formula  symmetry  system  theory  remark  result  lab value
LaAuZn2In  I-4m2  -  DFT (PBEsol)  -  ΔH_f -0.46 eV per atom  -
Co4IrNb  F-43m  neutral interstitial nitrogen, 24-site supercell  r2SCAN meta-GGA  -  maximum displacement of a host atom from its unrelaxed position 0.360 Å  -
ordered Hf2.5Zr0.5Co2  P4/mmm  -  r2SCAN meta-GGA  -  a-axis lattice constant 3.178 Å; unit cell dimension c 17.07 Å; density 11.75 g/cm^3; average distance from each atom to its closest neighbor 2.786 Å; minimum distance between any two atoms 2.741 Å  -
ordered AlP0.4Sb0.6  I-4m2  -  SevenNet-l3i5 (machine-learned potential)  without LO-TO splitting  ω_max(Γ) 367 cm^-1  -
Rh2MoTi3(110)  P4/mmm  6.6-Å-thick slab  HSE12s  -  electronic density of states near the Fermi level (within about 0.2 eV) 0.708 states/eV per atom  -
AlNiS2(110)  I-42d  5.5-Å-thick slab  HSEsol  -  largest local magnetic moment (spin contribution) 0.963 μB  -
Pt5Ge  C2/m  (110) surface, 8.9 Å film  HSE06 hybrid DFT  -  electronic density of states near the Fermi level (within about 0.2 eV) 0.551 states/eV per atom  -
CuBiSrS2Se  Cmcm  -  HSE06 hybrid DFT  -  calculated band-gap energy 2.20 eV  -
scheelite-type yttrium orthovanadate(101)  I41/a  9.1-Å-thick slab  r2SCAN meta-GGA  -  VBM depth below vacuum 6.33 eV  -
Sc4CS3  I4/mmm  -  HSE12  -  electronic density of states near the Fermi level (within about 0.4 eV) 0.269 states/eV per atom  -
CoIr2Ti4(10-11)  R-3m  10.9-Å-thick slab  r2SCAN meta-GGA  doubtful  electron work function 3.60 eV  -
beta-cristobalite silica  I-42d  substitutional niobium impurity at the silicon site, 1 in every 16 substituted  HSE06 hybrid DFT  -  calculated width of the largest electronic gap close to E_F 4.432 eV; calculated energy gap between occupied and unoccupied states 2.299 eV; total magnetization of the cell 1 μB  undoped SiO2 (amorphous, fused silica): band gap = 8.9 eV